DFT results

## AuNbZrLi (Pmm2, no. 25)
PBE results
calculated band gap E_g: 0.00 eV

## Al9Ru2 (P21/c, no. 14)
r2SCAN results
calculated band gap E_g: 0.00 eV

## AlMnLa2O6 (P4/mmm, no. 123), at 8 GPa
PBEsol results
calculated band gap E_g: 0.00 eV

## α-quartz SiO2
GW (G0W0@PBE) results
calculated band gap E_g: 8.70 eV
experiment: band gap 8.9 eV (hexagonal, direct)

## WZrO5 (I4mm, no. 107), at 10 GPa
PBE results
calculated band gap E_g: 1.78 eV

## ordered W0.25Mo0.75Te2 (P-6m2, no. 187)
TASK results
calculated band gap E_g: 0.97 eV

## W3S4Se2, two-dimensional crystal, +1.2% biaxial strain in its plane
PBEsol results
calculated band gap E_g: 1.70 eV

## ordered Ga0.75Al0.25N (Cm, no. 8), +1% biaxial strain in the (001) plane
PBE results
calculated band gap E_g: 2.09 eV
experiment: Ga0.75Al0.25N (alloy): optical gap 4.2 eV (film, nanostructure, 10 K, approximate absorption edge, waveguide layer in GaN quantum dot heterostructure, photoluminescence excitation)

## ordered Zn0.5Cd0.5Te (P-4m2, no. 115), at 1.5 GPa
HSE06@PBE results
calculated band gap E_g: 1.71 eV

## ordered Mg1.5Cd1.5Sb2 (P-42m, no. 111), at 6 GPa
SCAN results
calculated band gap E_g: 0.00 eV

## HfMgO3 (P4mm, no. 99)
r²SCANh results
calculated band gap E_g: 3.35 eV

## HfIr2NiSi4 (Pm), +1.6% biaxial strain in the (010) plane
WC results
calculated band gap E_g: 0.00 eV